First-principles data

formula, space group, system, method, result
Pd3Cu3Sn2, "R-3m, #166", on the lattice of Ni3Cu3Sn2, PBE, density of states within about 0.2 eV of the Fermi level 0.286 states/eV per atom
AuMn2TiO4, Pmmm, -, r2SCAN, density of states within about 0.2 eV of the Fermi level 0.206 states/eV per atom; spin polarisation near the Fermi level -71.63 %; largest spin moment on one atom 4.412 μB
Mn5Co4Pd, "P4/mmm, #123", -, revTPSS, density of states within about 0.2 eV of the Fermi level 0.664 states/eV per atom; spin polarisation near the Fermi level 77.30 %; largest spin moment on one atom 3.412 μB
TiWCN, "P3m1, #156", -1% uniaxial strain along [0001], LDA, "density of states within about 0.2 eV of the Fermi level 0.532 states/eV per atom; mean Fermi velocity 2.420 10⁵ m/s; largest spin moment on one atom 0.000 μB; energy relative to the unstrained cell 2.487 meV/atom; uniaxial stress, positive in tension -8.564 GPa"